First-principles data

At the optB86b-vdW on r2SCAN geometries level, Cu migration by the vacancy mechanism in WC (P-6m2) (on C's site, paired with a vacancy of C) (remark: not checked against measurements; activation energies built on it missed their lab check) shows an activation energy for migration within the (001) plane of 2.56 eV, an E<sub>m</sub> (3D), upper bound of 5.29 eV and a highest transition-state energy among the impurity hops, referenced to the ground-state impurity–vacancy complex of 0.67 eV.
According to r2SCAN, interstitial tungsten diffusion in diniobium nitride (P-31m, no. 162) (remark: not checked against measurements; a lower, disordered structure isn't counted; a lower path may be missing) has an activation energy for migration within the (001) plane of 1.27 eV, an E<sub>m</sub> (3D), upper bound of 1.44 eV and a solution energy at the highest saddle point, relative to bulk W of 8.85 eV.
According to PBEsol on r2SCAN geometries, vacancy-assisted ruthenium migration in titanium monocarbide (Fm-3m, no. 225) (replacing carbon, with a carbon-site vacancy as its partner) (remark: not checked against measurements; activation energies built on it missed their lab check) has an activation energy for migration in three dimensions of 2.49 eV and a highest transition-state energy among the impurity hops, referenced to the ground-state impurity–vacancy complex of 2.49 eV.
At the r2SCAN level, F migration by the interstitial mechanism in zinc-blende GaP (F-43m) (path: the lowest for long-range travel, charge -1) (remark: not checked against measurements) shows a diffusion energy barrier of 1.11 eV, a migration volume (positive if pressure raises the barrier) of 0.2 Å³, a ∂E<sub>m</sub>/∂ε<sub>biax</sub> in the (001) plane, tensile strain positive of -1 meV/%, a lower limit over orientations of the slope of hopping barrier versus tensile strain, uniaxial loading along [110] of -33 meV/% and an upper limit over orientations of the slope of hopping barrier versus tensile strain, uniaxial loading along [110] of 32 meV/%.
At the r2SCAN level, Mn migration by the interstitial mechanism in TaSi2 (P6222) (remark: not checked against measurements) shows an activation energy for migration in the [001] direction of 2.17 eV, an activation energy for migration in three dimensions of 2.32 eV and a solution energy at the highest saddle point, relative to bulk Mn of 4.54 eV.
At the RPBE level, the Y vacancy on Al-terminated D019 Al3Y(10-11) (unreconstructed, termination with the lowest surface energy) (remark: the same calculation in r2SCAN missed its lab check on pure metals' adatoms; its lowest form is Al vacancy plus Al on Y's site; a lower path may exist; this ideal face wouldn't be stable in equilibrium) shows a hopping barrier across [010] of 3.42 eV, a Q<sub>⊥</sub> (E<sub>f</sub> + E<sub>m</sub>) for diffusion perpendicular to [010], stoichiometric crystal at 300 °C of 3.84 eV and an energy barrier for migration transverse to [010] from the lowest metastable minimum on the path of 3.00 eV.
According to PBEsol, a native osmium interstitial (Os<sub>i</sub>) in osmium monosilicide (Pm-3m, no. 221) (remark: the same calculation in r2SCAN missed its lab check on diffusion in compounds; a lower path may exist) has a diffusion energy barrier of 0.72 eV and an activation enthalpy of diffusion, ΔH<sub>f</sub> + ΔH<sub>m</sub>, at stoichiometry and 300 °C of 9.32 eV.
According to r2SCAN, interstitial aluminum diffusion in titanium diboride (P6/mmm, no. 191) (remark: not checked against measurements) has an activation energy for migration within the (001) plane of 2.43 eV, an activation energy for migration in three dimensions of 2.89 eV, a relative energy of the true interstitial configuration, referenced to the most stable configuration with the atom on a host site of 2.26 eV and an interstitial migration energy E<sub>m</sub> along a path that never takes a substitutional site of 0.17 eV.
According to PBEsol on r2SCAN geometries, vacancy-assisted silicon migration in rhenium (P6<sub>3</sub>/mmc, no. 194) (replacing rhenium, with a rhenium-site vacancy as its partner) (remark: not checked against measurements) has an activation energy for migration in three dimensions of 1.58 eV, a highest transition-state energy among the impurity hops, referenced to the ground-state impurity–vacancy complex of 0.96 eV and an E<sub>b</sub>(solute–vacancy), with E<sub>b</sub> > 0 for attraction of 0.33 eV.
According to optB86b-vdW on r2SCAN geometries, vacancy-assisted nickel migration in pentatitanium trisilicide (P6<sub>3</sub>/mcm, no. 193) (replacing titanium, with a titanium-site vacancy as its partner) (remark: not checked against measurements; a lower electronic state may exist; activation energies built on it missed their lab check) has an activation energy for migration in the [001] direction of 2.40 eV and a highest transition-state energy among the impurity hops, referenced to the ground-state impurity–vacancy complex of 1.68 eV.
At the RPBE level, the Al vacancy on Zr-terminated P6/mmm Zr4Al3(10-10) (unreconstructed, termination with the lowest surface energy) (remark: the same calculation in r2SCAN missed its lab check on pure metals' adatoms; its lowest form is Zr vacancy plus Zr on Al's site; uses lower magnetic states in which it wasn't relaxed) shows a migration energy barrier in the [001] direction of 2.23 eV, an activation energy for diffusion along [001] (formation + migration), stoichiometric crystal at 300 °C of 3.01 eV, a migration barrier along [001] relative to the lowest metastable state on the path of 2.04 eV, a hopping barrier across [001] of 1.01 eV, a Q<sub>⊥</sub> (E<sub>f</sub> + E<sub>m</sub>) for diffusion perpendicular to [001], stoichiometric crystal at 300 °C of 1.79 eV and an energy barrier for migration transverse to [001] from the lowest metastable minimum on the path of 0.82 eV.
According to r2SCAN, C migration by the interstitial mechanism in W (Im-3m) (path: the lowest for long-range travel) has a diffusion energy barrier of 1.63 eV.
According to PBEsol, diffusion of the Si vacancy along the Σ5 (310)[001] symmetric tilt grain boundary in fluorite NiSi2 (remark: not checked against measurements) has an energy barrier to migration along [001] of 1.20 eV, an energy barrier to migration along [1-30] of 0.96 eV, a lowest-direction migration energy relative to bulk of -0.28 eV and a migration barrier in the easiest direction minus the bulk's, plus the segregation energy of -0.27 eV.
According to r2SCAN, the Si atom adsorbed on the Si-terminated C49-HfSi<sub>2</sub>(021) surface (bulk-terminated surface) (remark: this method missed its lab check on pure metals' adatoms; a lower path may exist; another, rearranged cut of this plane is lower; this ideal face wouldn't be stable in equilibrium) has a hopping barrier across [100] of 1.45 eV.
According to PBEsol, diffusion of the interstitial N along the Σ3 (112)[1-10] symmetric tilt grain boundary in CsCl-type NiAl (remark: not checked against measurements) has an energy barrier to migration along [1-10] of 0.66 eV, an energy barrier to migration along [11-1] of 1.18 eV, a lowest-direction migration energy relative to bulk of 0.15 eV and a migration barrier in the easiest direction minus the bulk's, plus the segregation energy of -0.50 eV.
According to HSE06, the nitrogen–vacancy pair moving on the oxygen sublattice in baddeleyite (zirconium oxide) (path: the lowest for long-range travel along one line, charge -1) (remark: not checked against measurements) has a diffusion energy barrier of 2.94 eV.
According to PBEsol, a native silicon interstitial (Si<sub>i</sub>) in zirconium monosilicide (Cmcm, no. 63) (remark: the same calculation in r2SCAN missed its lab check on diffusion in compounds) has an energy barrier for migration in the a direction, E<sub>m</sub> of 1.48 eV, an activation energy for diffusion along a (formation + migration), stoichiometric crystal at 300 °C of 5.91 eV, a migration energy E<sub>m</sub> (∥ c) of 2.00 eV and a defect formation energy plus migration barrier along the c axis, stoichiometric crystal at 300 °C of 6.43 eV.
According to PBEsol, a native rhodium interstitial (Rh<sub>i</sub>) in rhodium silicide (Pnma, no. 62) (remark: the same calculation in r2SCAN missed its lab check on diffusion in compounds) has a migration barrier along b of 0.93 eV and an activation energy for diffusion along b (formation + migration), stoichiometric crystal at 300 °C of 4.03 eV.
According to r2SCAN, diffusion of the Ni self-interstitial along the (111) twin boundary in MnP-type NiSi (remark: not checked against measurements; a path might leave an antisite behind) has an energy barrier to migration along [1-10] of 2.11 eV, an in-plane diffusion barrier normal to [1-10] of 2.19 eV, a lowest-direction migration energy relative to bulk of 0.05 eV and a migration barrier in the easiest direction minus the bulk's, plus the segregation energy of -1.12 eV.
At the RPBE level, In migration by the vacancy mechanism in Al (Fm-3m) (path: the lowest for long-range travel, on Al's site, paired with a vacancy of Al) shows a diffusion energy barrier of 0.67 eV.
According to r2SCAN, the zinc–vacancy pair moving on the titanium sublattice in osbornite (titanium mononitride) (path: the lowest for long-range travel) (remark: not checked against measurements) has a diffusion energy barrier of 3.55 eV.
At the PBEsol level, the zinc–vacancy pair moving on the aluminum sublattice in wurtzite aluminum nitride (path: the lowest for long-range travel within one plane, charge -4) (remark: the pair may not be bound; not checked against measurements) shows a diffusion energy barrier of 2.19 eV.
At the PBEsol level, an adsorbed Si atom on Si-terminated PdSi(100) (MnP structure) (bulk-terminated surface) (remark: the same calculation in r2SCAN missed its lab check on pure metals' adatoms; a lower path may exist; another, rearranged cut of this plane is lower; this ideal face wouldn't be stable in equilibrium) shows a migration energy barrier in the [010] direction of 0.27 eV, a hopping barrier across [010] of 0.60 eV and an energy barrier for migration transverse to [010] from the lowest metastable minimum on the path of 0.60 eV.
According to PBEsol, interstitial sodium diffusion in alpha-calcium fluoride (path: the lowest for long-range travel, charge +1) (remark: not checked against measurements) has a diffusion energy barrier of 2.40 eV, a migration volume (positive if pressure raises the barrier) of 9.7 Å³, a biaxial strain sensitivity of the activation energy for migration, (001) plane, tension positive, signed minimum over orientations of -80 meV/%, a strain derivative of the migration barrier for biaxial strain in the (001) plane (tensile positive), maximum over orientations of -73 meV/%, a lower limit over orientations of the slope of hopping barrier versus tensile strain, uniaxial loading along [110] of -54 meV/% and an upper limit over orientations of the slope of hopping barrier versus tensile strain, uniaxial loading along [110] of 16 meV/%.
At the r2SCAN level, the antimony–vacancy pair moving on the silicon sublattice in silicon-I (path: the lowest for long-range travel, charge -1) shows a diffusion energy barrier of 1.25 eV.
According to RPBE, the Sc adatom on Al<sub>2</sub>Sc(111) (C15 phase, Al-terminated) (unreconstructed, termination with the lowest surface energy) (remark: the same calculation in r2SCAN missed its lab check on pure metals' adatoms) has a migration energy E<sub>m</sub> of 1.74 eV and an effective diffusion barrier, formation energy plus migration barrier, stoichiometric crystal at 300 °C of 2.13 eV.
At the r2SCAN level, diffusion of the Ru self-interstitial along the Σ7 (321)[-111] symmetric tilt grain boundary in CsCl-type RuAl (remark: not checked against measurements; may depend on the cell's width) shows an energy barrier to migration along [1-45] of 1.49 eV, a lowest-direction migration energy relative to bulk of 0.34 eV and a migration barrier in the easiest direction minus the bulk's, plus the segregation energy of -2.91 eV.
According to RPBE, interstitial hydrogen diffusion in fcc iridium (Fm-3m, no. 225) (path: the lowest for long-range travel) has a diffusion energy barrier of 0.31 eV.
At the PBEsol level, aluminum–hafnium divacancy in Al<sub>3</sub>Hf (I4/mmm, no. 139) (D0₂₂ phase) (remark: the same calculation in r2SCAN missed its lab check on diffusion in compounds) shows a migration barrier in the basal plane of 1.31 eV and a basal-plane diffusion activation energy Q, E<sub>f</sub> + E<sub>m</sub>, stoichiometric composition at 300 °C of 5.17 eV.
According to r2SCAN, vacancy-assisted molybdenum migration in hafnium mononitride (Fm-3m, no. 225) (replacing hafnium, with a hafnium-site vacancy as its partner) (remark: not checked against measurements; activation energies built on it missed their lab check) has an activation energy for migration in three dimensions of 4.06 eV and a highest transition-state energy among the impurity hops, referenced to the ground-state impurity–vacancy complex of 4.06 eV.
At the RPBE level, complex of one Al atom on an Hf site and one Hf vacancy in HfAl (Cmcm, no. 63) (remark: the same calculation in r2SCAN missed its lab check on diffusion in compounds; its lowest form is Al vacancy plus 2 × Al on Hf's site; a lower path may exist) shows a migration energy E<sub>m</sub> (∥ c) of 1.67 eV, a defect formation energy plus migration barrier along the c axis, stoichiometric crystal at 300 °C of 5.28 eV and a migration energy along c, referenced to the lowest-energy metastable state on the migration path of 1.59 eV.
At the RPBE level, diffusion of the Ni self-interstitial along the metastable form of the coincidence interface of NiAl(110) with N-terminated wurtzite AlN(000-1) (matched at 8:11 surface cells, rotated by 12.4°, AlN strained by 3.7% and -2.7%) (remark: the same calculation in r2SCAN missed its lab check; an idealized interface; the defect's lowest form includes an antisite, and might come apart; the clean interface may be only metastable) shows an energy barrier to migration along [1-10] of 0.73 eV.